Simulation summary

LAK ΔSCF on r2SCAN geometries predicts that an O atom (of a hydroxyl; neighbours Zn at 1.95 Å (which has 4 O), Zn at 2.03 Å (4 O), In at 2.18 Å (5 O); H at 0.969 Å; 0.97 Å from the defect) at interstitial H (charge -1; as a hydroxyl; nearest metals Zn at 2.3 Å, Zn at 2.5 Å, In at 2.5 Å, In at 2.8 Å and Ga at 3.0 Å) in amorphous oxide with a metal composition of In:Ga:Zn = 3:1:1 (remark: a learned potential made the glass; metals trap two of the electrons, and in HSE06 such forms are almost never as stable as charge +1; includes a lasting rearrangement of the glass; without the cell's charged background, about 0.2 eV higher per unit of positive charge) has an O 1s chemical shift in binding energy, referenced to the average of all O sites in the defect-free film of 1.85 eV. HSE06 ΔSCF gives an O atom (bonded to 2 Ge at 1.73 to 1.74 Å with an angle of 142°; 5.7 Å into the amorphous GeO2 from the interface) in a stack of GeO2 on (111) germanium (remark: atoms' shifts narrowly missed their lab check; one small model of the interface) a core-level shift (CLS) of O 1s from its mean binding energy at interior sites of the amorphous GeO2 of -0.03 eV. r2SCAN ΔSCF predicts that an O atom (bonded to 3 Al at 1.76 to 2.13 Å; 3.8 Å into the amorphous Al2O3 from the electrode's outer plane) in a stack of amorphous Al2O3 capacitor with TiN(001) electrodes and 5.2 excess O atoms per nm² (remark: atoms' shifts narrowly missed their lab check; one small model of the interface; the stack has a lower, rebuilt form; the shift's zero is unsure by a few tenths of an eV) has a ΔBE(O 1s) vs. the mean in amorphous Al2O3 at 3–5.5 Å from the metal of -0.21 eV. r2SCAN ΔSCF on r2SCAN+rVV10 geometries predicts that an O atom (bonded to C and Al, and to Si of the surface) of intact adsorbed AlMe2(OiPr) on a-SiO2 (4.1 OH/nm²) (adsorbed at an areal density of 0.69/nm²) (remark: not checked against measurements; one small patch, and a learned potential made the glass; the surface is metastable, as it has a lower form; at best metastable, as a reacted form is lower) has an O 1s XPS chemical shift vs. the O atom bonded to C and Al in gas-phase dimethylaluminium isopropoxide (DMAI) of 1.90 eV, an initial-state part of the O 1s shift (relative to O bonded to C and Al in gaseous AlMe2(OiPr)) of 2.62 eV and a final-state (screening) part of the O 1s shift (relative to O bonded to C and Al in gaseous AlMe2(OiPr)) of -0.72 eV. LAK ΔSCF on r2SCAN geometries predicts that an O atom (neighbours Zn at 1.93 Å (which has 4 O), Zn at 2.02 Å (5 O), Zn at 2.05 Å (4 O), In at 2.12 Å (5 O)) in amorphous In-Ga-Zn oxide (In:Ga:Zn = 1:3:6) (defect-free, quenched sample 3) (remark: not checked against measurements; a learned potential made the glass) has an O 1s chemical shift in binding energy, referenced to the average of all O sites in the defect-free film of -0.88 eV. r2SCAN ΔSCF gives an O atom (neighbours In at 2.11 Å (which has 4 O), In at 2.19 Å (6 O), In at 2.20 Å (5 O); 3.16 Å from the defect) at an O vacancy holding one H (charge -1; as H on metal; the missing O was bonded to 3 In; nearest metals In at 2.1 Å, In at 2.2 Å, In at 2.4 Å, Ga at 2.9 Å and In at 3.5 Å) in amorphous oxide with a metal composition of In:Ga:Zn = 10:1:1 (remark: not checked against measurements; a learned potential made the glass; it may ionize in a larger cell; metals trap two of the electrons, and in HSE06 such forms are almost never as stable as charge +1; includes a lasting rearrangement of the glass; without the cell's charged background, about 0.2 eV higher per unit of positive charge) an O 1s chemical shift in binding energy, referenced to the average of all O sites in the defect-free film of -0.49 eV. HSE06 ΔSCF on r2SCAN geometries gives an O atom (of a hydroxyl; neighbours Zn at 2.05 Å (which has 4 O), Zn at 2.05 Å (4 O), Ga at 2.19 Å (5 O); H at 0.977 Å; 0.98 Å from the defect) at interstitial H (charge +1; as a hydroxyl; nearest metals Zn at 2.4 Å, Zn at 2.4 Å, Zn at 2.5 Å, Ga at 2.6 Å and Ga at 2.7 Å) in amorphous Ga-Zn oxide (Ga:Zn = 1:1) (remark: a learned potential made the glass; includes a lasting rearrangement of the glass; without the cell's charged background, about 0.2 eV higher per unit of positive charge) an O 1s chemical shift in binding energy, referenced to the average of all O sites in the defect-free film of 1.05 eV. PBEsol ΔSCF on r2SCAN+rVV10 geometries gives an O atom (in C5H13AlO; bonded to C and Al, and to Si of the surface) of reacted AlMe2(OiPr) (inserted into a surface Ge-Si bond) on H-terminated Si0.5Ge0.5(100)-(2×1) (one H per dimer atom) (adsorbed at an areal density of 0.82/nm²) (remark: not checked against measurements; one random arrangement of the alloy; other products may be lower) an O 1s XPS chemical shift vs. the O atom bonded to C and Al in gas-phase dimethylaluminium isopropoxide (DMAI) of 0.76 eV. PBEsol ΔSCF on r2SCAN geometries predicts that the oxygen vacancy complexed with a magnesium atom occupying a hafnium lattice site (V_O–Mg_Hf) in ordered Hf0.5Zr0.5O2 (space group Pc, #7) (polar orthorhombic phase, Hf and Zr in alternate (001) planes, charge 0, on the O site with 2 Hf at 2.04 to 2.13 Å and 1 Zr at 2.17 Å, atom: O with 2 Zr at 2.09 to 2.22 Å, 1 Mg at 2.12 Å and 1 Hf at 2.15 Å, 2.1 Å from the defect) (remark: such values missed their lab check) has an O 1s core-level shift relative to the same site in the perfect crystal of -0.43 eV and an O 1s XPS chemical shift vs. the mean of all oxygen sites in the defect-free crystal of -0.20 eV. PBEsol ΔSCF on HSE06 geometries predicts that an O atom (bonded to 2 Si at 1.64 to 1.65 Å with an angle of 127°; 6.1 Å into the amorphous SiO2 from the interface) in a stack of nitrided SiO2 on Si0.75Ge0.25(110) strained to Si (remark: atoms' shifts narrowly missed their lab check; one small model of the interface) has a core-level shift (CLS) of O 1s from its mean binding energy at interior sites of the amorphous SiO2 of 0.01 eV, an initial-state O 1s core-level shift with respect to the average line position inside the a-SiO2 of 0.08 eV and a ΔBE(O 1s) from final-state screening (vs. a-SiO2 interior average) of -0.07 eV. PBEsol ΔSCF on r2SCAN geometries gives an O atom (bonded to 3 Hf at 2.05 to 2.25 Å; 2.9 Å from the defect's centre; 4.3 Å into the amorphous HfO2 from the electrode's outer plane) at interstitial O (2.0 Å into the amorphous HfO2 from the electrode's outer plane) in a stack of a-HfO2/a-SiO2 MIM structure (TiN(001) electrodes, added O dose of 1.7 × 10¹⁴ atoms/cm²) (remark: atoms' shifts narrowly missed their lab check; one small model of the interface; includes a wider rearrangement of the stack; atoms move off their sites; the shift's zero is unsure by a few tenths of an eV) a ΔEB(O 1s) relative to the mean EB 3 to 5.5 Å from the metal in amorphous HfO2 without the defect of -0.26 eV, an initial-state part of the O 1s XPS chemical shift, measured from the mean line position 3–5.5 Å away from the metal in amorphous HfO2 with the defect absent of -0.29 eV and a final-state contribution to the O 1s core-level shift relative to the average line 3 to 5.5 Å from the metal in defect-free amorphous HfO2 of 0.03 eV. r2SCAN ΔSCF gives an oxygen atom occupying a nitrogen lattice site complexed with a germanium atom occupying an aluminum lattice site (O_N–Ge_Al) in AlN (charge 0, atom: O with 3 Al at 1.79 to 1.81 Å, part of the defect) (remark: such values missed their lab check) a ΔEB(O 1s) relative to O_N (q = +1) of -2.57 eV, an initial-state contribution to the O 1s core-level shift relative to substitutional O on the N site in charge state +1 of -2.68 eV and a final-state contribution to the O 1s core-level shift relative to O on the N site in charge state +1 of 0.11 eV. r2SCAN ΔSCF gives an O atom (neighbours Zn at 1.91 Å (which has 4 O), Ga at 1.97 Å (5 O), In at 2.10 Å (5 O); 3.74 Å from the defect) at an O vacancy holding one H (charge -1; as H on metal; the missing O was bonded to 2 In and 2 Ga; nearest metals Ga at 2.1 Å, In at 2.4 Å, Ga at 2.4 Å, In at 2.8 Å and In at 3.2 Å) in amorphous InGaZnO4 (cooled at 270 K/ps) (remark: not checked against measurements; a learned potential made the glass; it may ionize in a larger cell; metals trap two of the electrons, and in HSE06 such forms are almost never as stable as charge +1; includes a lasting rearrangement of the glass; without the cell's charged background, about 0.2 eV higher per unit of positive charge) an O 1s chemical shift in binding energy, referenced to the average of all O sites in the defect-free film of -0.58 eV. HSE06 ΔSCF on r2SCAN geometries predicts that the oxygen vacancy complexed with a germanium atom occupying a zirconium lattice site (V_O–Ge_Zr) in monoclinic ZrO2 (charge -2, on the O site with 3 Zr at 2.05 to 2.16 Å, atom: O with 1 Ge at 1.96 Å and 2 Zr at 2.02 to 2.14 Å, 2.0 Å from the defect) (remark: such values missed their lab check) has an O 1s core-level shift relative to the same site in the perfect crystal of -0.60 eV and an O 1s XPS chemical shift vs. the mean of all oxygen sites in the defect-free crystal of -0.85 eV. RPBE ΔSCF on r2SCAN+rVV10 geometries gives an O atom (bonded to C, and to Ru of the surface) of intact adsorbed HCOOH on pristine Ru(0001) (adsorbed at an areal density of 0.99/nm²) (remark: not checked against measurements; at best metastable, as a reacted form is lower) a ΔBE(O 1s) vs. O bonded to C in HCOOH(g) (adsorbate-free surface work function Φ added) of -1.68 eV. HSE06 ΔSCF predicts that an O atom (bonded to 2 Si at 1.64 to 1.66 Å and 1 La at 2.78 Å; 0.5 Å into the amorphous SiO2 from the interface) in a stack of bilayer of a-La2O3 on top of a-SiO2 (remark: atoms' shifts narrowly missed their lab check; one small model of the interface; includes this model's interface dipole) has a core-level shift (CLS) of O 1s from its mean binding energy at interior sites of the amorphous La2O3 of 3.70 eV. PBEsol ΔSCF on r2SCAN+rVV10 geometries gives an O atom (in CO; bonded to C; one of 2 alike) of reacted Mo(CO)6 (split into C4MoO4 (on Rh) and 2 × CO (on Rh)) on pristine Rh(111) (adsorbed at an areal density of 1.01/nm²) (remark: not checked against measurements; other products may be lower) a shift in oxygen 1s binding energy, referred to the vacuum level by adding the adsorbate-free surface's work function, from that of oxygen bonded to carbon in molybdenum hexacarbonyl vapor of -4.12 eV. r2SCAN ΔSCF predicts that an O atom (neighbours Ga at 1.79 Å (which has 4 O), Zn at 2.02 Å (4 O), In at 2.14 Å (5 O); H at 2.22 Å; 2.22 Å from the defect) at interstitial H (charge -1; as H on metal; nearest metals Ga at 1.5 Å, Zn at 1.7 Å, Ga at 2.9 Å, Ga at 3.3 Å and Ga at 3.4 Å) in amorphous oxide with a metal composition of In:Ga:Zn = 1:4:1 (remark: not checked against measurements; a learned potential made the glass; usually not the lowest form at this charge; without the cell's charged background, about 0.2 eV higher per unit of positive charge) has an O 1s chemical shift in binding energy, referenced to the average of all O sites in the defect-free film of -0.82 eV. HSE06 ΔSCF on r2SCAN geometries gives an O atom (of a hydroxyl; neighbours Zn at 2.01 Å (which has 4 O), Ga at 2.04 Å (5 O), Zn at 2.23 Å (5 O); H at 0.987 Å; 0.99 Å from the defect) at interstitial H (charge +1; as a hydroxyl; nearest metals In at 2.5 Å, Zn at 2.5 Å, Zn at 2.5 Å, Ga at 2.7 Å and Ga at 3.0 Å) in amorphous oxide with a metal composition of In:Ga:Zn = 3:1:2 (remark: a learned potential made the glass; without the cell's charged background, about 0.2 eV higher per unit of positive charge) an O 1s chemical shift in binding energy, referenced to the average of all O sites in the defect-free film of 1.35 eV. r2SCAN ΔSCF predicts that interstitial oxygen complexed with an oxygen atom occupying a carbon lattice site (O_i–O_C) in 4H-SiC (4H polytype, charge 0, on the C site with 4 Si at 1.89 Å, atom: O with 2 Si at 1.62 Å, part of the defect, the higher in binding energy of 2 such) (remark: such values missed their lab check) has a ΔEB(O 1s) relative to O_C (q = +2) of -3.28 eV, an initial-state contribution to the O 1s core-level shift relative to substitutional O on the C site in charge state +2 of -4.22 eV and a final-state contribution to the O 1s core-level shift relative to O on the C site in charge state +2 of 0.94 eV. PBEsol ΔSCF on r2SCAN+rVV10 geometries predicts that an O atom (bonded to C and Hf; one of 4 alike) of intact adsorbed Hf(OiPr)4 on hydroxylated α-Al2O3(0001), with 15.3 bridging OH per nm² (coverage 0.73 per nm²) (remark: not checked against measurements) has a core-level O 1s binding-energy shift (relative to O bonded to C and Hf in gaseous Hf(OiPr)4) of -0.72 eV. r2SCAN ΔSCF on HSE06 geometries gives an O atom (bonded to 2 Al at 1.67 to 1.68 Å with an angle of 150°; 3.3 Å into the amorphous Al2SiO5 from the interface at the Ga face (0001) of GaN) in a stack of Al2SiO5/GaN(0001) (remark: atoms' shifts narrowly missed their lab check; one small model of the interface) a core-level shift (CLS) of O 1s from its mean binding energy at interior sites of the amorphous Al2SiO5 of -1.61 eV. PBEsol ΔSCF on HSE06 geometries predicts that an O atom (bonded to 1 Si at 1.61 Å and 2 Hf at 2.25 to 2.31 Å; 4.6 Å from the defect's centre; 0.2 Å into the monoclinic HfO2 from the interface) at an O vacancy with 2 La in place of 2 Hf beside it (charge -1; spin moment 1 μB; 0.9 Å into the monoclinic HfO2 from the interface) in a stack of monoclinic HfO2(001) film on an amorphous SiO2 substrate (remark: atoms' shifts narrowly missed their lab check; one small model of the interface; the mean of any spin-split line; includes a wider rearrangement of the stack) has an EB(O 1s, with defect) − EB(O 1s, same atom without defect) of -0.17 eV. PBEsol ΔSCF on r2SCAN geometries predicts that N on O's site next to a vacancy of O in wurtzite ZnO (space group P63mc) (charge -1, atom: O with 4 Zn at 1.96 to 2.03 Å, 3.2 Å from the defect) (remark: such values missed their lab check) has an O 1s XPS chemical shift relative to the defect-free host of -0.58 eV.